DFT results

Task: estimate the rev-vdW-DF2 result for WI₂ adspecies on the Si termination of tetragonal WSi₂(112) (remark: some starts fell apart, so it may be short-lived).
Answer: shortest W–Si bond length between adsorbate and surface 2.49 Å, shortest adsorbate-surface W-W bond length 3.24 Å, shortest I–Si bond length between adsorbate and surface 2.70 Å and d(W–I) in the adsorbate 2.87 Å